First-principles data

Calculations on the (201) face of Ag2BiBrF4 [C2/m] with r2SCAN yield a γ_surf of 0.33 J/m2.
With r2SCAN, we obtain for the (110) face of Cd16PdTe16 [I-43m] (remark: perhaps lowered by a distortion) a γ_surf of 0.24 J/m2.